Computed values

We ran HSE06 on Cd on the Zr site in monoclinic zirconia (charge -1, spin 1/2, about C1 symmetry, nucleus: Cd with 7 O at 2.16 to 2.48 Å, part of the defect, 2.48 Å from the atom with the most spin) (remark: this charge is never the stable one; the isotropic part lacks core polarization) and found that its principal ¹¹¹Cd hyperfine value (smallest in size) is 111 MHz, its principal ¹¹¹Cd hyperfine value (middle in size) is 138 MHz and its principal ¹¹¹Cd hyperfine value (largest in size) is 148 MHz.